Calculated properties

low-cristobalite SiO2(101) (single-silanol coverage: 4.9 nm⁻²), band of the bend of OH bonded to Si (mixed with the Si-O stretch of OH bonded to Si; motion of the slab's own bonds; the lower in wavenumber of 2 such; one mode per cell) at the reacting site before the step O-SiMe3* + AlCl3 → O-AlCl2* + SiMe3Cl (earlier: SiMe3(NMe2) binds at O-H and loses NMe2 as HNMe2), slab model with a cell area of 1.6 nm² by r2SCAN+rVV10 (remark: such values missed their lab check in r2SCAN+rVV10) => harmonic vibrational frequency 885 cm⁻¹